crystal  case  method  remark  lower limit of log_10[R_uptake(Ru(0001))/R_uptake(SiOCH)] at 150 °C  lower limit of log_10[R_uptake(Ru(0001))/R_uptake(SiOCH)] at 250 °C  lower limit of log_10[R_uptake(Ru(0001))/R_uptake(SiOCH)] at 350 °C  upper bound on log10 of the uptake-rate ratio, Ru(0001) to SiOCH, at 150 °C  upper bound on log10 of the uptake-rate ratio, Ru(0001) to SiOCH, at 250 °C  upper bound on log10 of the uptake-rate ratio, Ru(0001) to SiOCH, at 350 °C
bare Ru(0001) vs. methylated a-SiO2 as a SiOCH model (2.8 nm⁻² Si-CH3, 1.4 nm⁻² OH)  initial uptake of (benzene)(1,3-cyclohexadiene)ruthenium after the inhibitor bis(dimethylamino)dimethylsilane (100 Pa; a layer with a one-molecule gap in each cell wherever it stays, which leaves SiOCH with none), precursor pressure of 10 Pa  transition-state theory on rev-vdW-DF2//r²SCAN+rVV10 (no better than guessing on published processes)  this method missed its lab check on sticking probabilities; first steps on ideal surfaces, not a film's selectivity; one patch of a glass that a learned potential made; the limits are for a further step that takes 1 s or no time; the slab may have a lower form; this approach missed its lab check on selectivity; uptake on Ru(0001) may be too high; uptake on SiOCH may be too low  11.1  10.2  9.6  14.4  15.4  16.1